We ran GGA-PBE on TiTaC2 [P-6m2, No. 187] and found that its density of states N(E) averaged over approximately E_F ± 0.2 eV is 0.291 states/eV per atom and its mean magnitude of the group velocity on the Fermi surface is 6.003 10⁵ m/s.

When W2NbCN2 [P3m1, No. 156] is calculated with PET-OMAD-S (machine-learned potential), the stiffness matrix element C44 is 162.1 GPa, the Poisson's ratio (Hill) is 0.277, the aggregate compressional wave velocity V_P is 6.558 km/s, the shear sound speed (polycrystalline) is 3.643 km/s and the Debye temperature (elastic) is 553.4 K.

We ran LDA on PdNi9Al2 [P4/mmm] and found that its net magnetic moment μ is 0.2 Bohr magnetons per atom.

In experiments on SnSe (α, Pnma), the shear modulus is 16 GPa, the Young's modulus is 39 GPa and the Poisson's ratio is 0.22. When rock-salt tin selenide is calculated with GGA-PBE, the G_VRH is 28.66 GPa, the polycrystalline Young's modulus (Hill) is 71.79 GPa, the stiffness matrix element C11 is 122.4 GPa, the stiffness matrix element C12 is 11.29 GPa, the stiffness matrix element C44 is 17.78 GPa and the Poisson's ratio (Hill) is 0.253.

When ordered Ga0.75Al0.25Te0.125Se0.875 [P3m1, No. 156] ((10-10) biaxial strain, ε_∥ = +1%, ε_⊥ = 0) is calculated with PBE+D3(BJ) (remark: doubtful), the electron effective mass is 0.13 m0.

We ran GGA-PBE on double perovskite ScBa2TaO6 [Fm-3m] (P4/mmm order with 100% unlike pairs) and found that its V/N is 14 Å³/atom.

We ran GGA-PBE on copper indium diselenide [Pmn21, No. 31] ((010) biaxial strain, ε_∥ = +2%, ε_⊥ = 0) and found that its strain energy is 6.849 meV atom⁻¹ and its average of the two in-plane principal stresses (tension taken as positive) is 2.136 GPa.

When Ta6PtPd [P4/mmm, No. 123] is calculated with PET-OMat-S (machine-learned potential), the G_VRH is 59.35 GPa, the polycrystalline Young's modulus (Hill) is 162.2 GPa, the stiffness matrix element C11 is 283.3 GPa, the stiffness matrix element C12 is 158.1 GPa, the stiffness matrix element C13 is 172.4 GPa and the stiffness matrix element C33 is 250.2 GPa.

We ran GGA-PBEsol on ordered InP0.25Sb0.75 [P-4m2, No. 115] (constrained to the In4AsSb3 lattice) and found that its average nearest-neighbor distance ⟨d_NN⟩ is 2.757 Å and its average P-site bond length (4 nearest neighbors) is 2.649 Å.

We ran GGA-PBEsol on ordered InP0.25As0.5Sb0.25 [Amm2, No. 38] and found that its E_form is -0.1 eV atom⁻¹.

When ordered Sr0.5Ca0.5TiO3 [I-42m, No. 121] (shear strain of +1.5% between the [100] and [001] directions) is calculated with GGA-PBEsol (remark: doubtful), the hole eff. mass (directional harmonic avg.) is 2.143 m0.

When WGe2SiO8 [Immm, No. 71] ((001) biaxial strain, ε = +2.4%) is calculated with GGA-PBE, the V/N is 10 Å³/atom.

When Sr2AlBiO6 [P4/mmm] is calculated with SevenNet-l3i5 (machine-learned potential) (remark: without LO-TO splitting), the maximum zone-center phonon frequency (no LO-TO splitting) is 703 cm^-1.

When WMo2VTe8 [Pm, No. 6] ((001) biaxial strain, ε = -1%) is calculated with GGA-PBE, the density of states N(E) averaged over approximately E_F ± 0.4 eV is 0.358 states/eV per atom.

We ran PBE0 on ordered GeHf0.5Zr0.5O3 [R3m, No. 160] (remark: doubtful: the step to a band edge, which was taken from another method's bands, may not hold here) and found that its calculated band gap E_g is 5.5 eV.

When ordered TaAs1.5P0.5 [Cm, No. 8] (uniaxial ε_[001] = +2%, ε_⊥ = 0) is calculated with PET-OMat-S (machine-learned potential), the lowest optical-branch frequency at the BZ center (negative for an imaginary mode) is 116.9 cm^-1.